With PET-OMat-S (machine-learned potential), we obtain for Co₂PtRuSi₄ (Pm, monoclinic) a shear modulus (Hill average) of 93.29 GPa and a Young's modulus (Hill average) of 240.1 GPa.

With DFT-PBE, we obtain for pyrochlore Lu2Ti2O7 (Fd-3m) (remark: doubtful: it includes the strain energy of another functional's geometry) a formation energy of -3.28 eV per atom.

With DFT-PBE, we obtain for BaAu₄Bi₂ (R-3m, rhombohedral) (+2% biaxial strain in the (0001) plane) a density of states within about 0.2 eV of the Fermi level of 0.353 states/eV per atom, an energy relative to the unstrained cell of 4.366 meV/atom and a mean in-plane stress, positive in tension of 1.209 GPa.

With DFT-r2SCAN, we obtain for CsNaMnF₆ (F-43m, cubic) a magnetic moment of 0.33 μB per atom.